DFT results

When FeSb$_{3}$ skutterudite is calculated with GGA-PBEsol, the density of electronic states g(E) within roughly 0.4 eV on either side of the Fermi level is 0.744 states/eV per atom, the spin polarization around the Fermi energy is -59.68 % and the highest spin magnetic moment among all atomic sites is 0.897 μ_B.
We ran SCAN on CsVO$_{2}$ [P4/mmm] (remark: not the ground state) and found that its net spin moment is 0.7 μB per atom.